DFT results

tetragonal Bi2Ga2In in P4/mbm, #127 by r²SCAN+rVV10 → plasma energy 6.05 eV, root-mean-square Fermi velocity 9.85 ×10⁵ m/s, bulk resistivity × electron mean free path 14.2 ×10⁻¹⁶ Ω m², minimum plasma frequency 5.03 eV, maximum Drude plasma frequency 7.70 eV, ρ × λ (best axis) 9.57 ×10⁻¹⁶ Ω m²
La3Ni4Cu2 in C2/m by r2SCAN → plasma energy 3.07 eV, root-mean-square Fermi velocity 2.99 ×10⁵ m/s, bulk resistivity × electron mean free path 16.7 ×10⁻¹⁶ Ω m², minimum plasma frequency 2.50 eV, maximum Drude plasma frequency 3.75 eV, ρ × λ (best axis) 11.8 ×10⁻¹⁶ Ω m²
tetragonal CInMgSc2 in P4/mmm, #123 by r2SCAN → plasma energy 4.01 eV, root-mean-square Fermi velocity 4.75 ×10⁵ m/s, bulk resistivity × electron mean free path 15.5 ×10⁻¹⁶ Ω m², minimum plasma frequency 3.79 eV, maximum Drude plasma frequency 4.11 eV, ρ × λ (best axis) 14.9 ×10⁻¹⁶ Ω m²
monoclinic Ca2O6PtY in P21/c, #14 by r2SCAN → plasma energy 0.96 eV, root-mean-square Fermi velocity 0.99 ×10⁵ m/s, bulk resistivity × electron mean free path 60.3 ×10⁻¹⁶ Ω m², minimum plasma frequency 0.84 eV, maximum Drude plasma frequency 1.04 eV, ρ × λ (best axis) 52.4 ×10⁻¹⁶ Ω m²
monoclinic ordered La2BiAs0.5P0.5 in P2/m, #10 by r²SCAN+rVV10 → plasma energy 1.20 eV, root-mean-square Fermi velocity 4.28 ×10⁵ m/s, bulk resistivity × electron mean free path 152 ×10⁻¹⁶ Ω m², minimum plasma frequency 1.09 eV, maximum Drude plasma frequency 1.29 eV, ρ × λ (best axis) 135 ×10⁻¹⁶ Ω m²
orthorhombic BaCaCuGe3 in Fmmm, #69 by r2SCAN → plasma energy 1.56 eV, root-mean-square Fermi velocity 3.37 ×10⁵ m/s, bulk resistivity × electron mean free path 73.4 ×10⁻¹⁶ Ω m², minimum plasma frequency 0.99 eV, maximum Drude plasma frequency 2.23 eV, ρ × λ (best axis) 35.6 ×10⁻¹⁶ Ω m²
orthorhombic AlCoGa2 in Cmcm, #63 by r2SCAN → plasma energy 3.58 eV, root-mean-square Fermi velocity 5.12 ×10⁵ m/s, bulk resistivity × electron mean free path 21.1 ×10⁻¹⁶ Ω m², minimum plasma frequency 3.49 eV, maximum Drude plasma frequency 3.70 eV, ρ × λ (best axis) 20.5 ×10⁻¹⁶ Ω m²
cubic BaO12W4 in Im-3m, #229 by r²SCAN+U → plasma energy 4.13 eV, root-mean-square Fermi velocity 7.26 ×10⁵ m/s, bulk resistivity × electron mean free path 21.0 ×10⁻¹⁶ Ω m², spin polarization of the current 11 %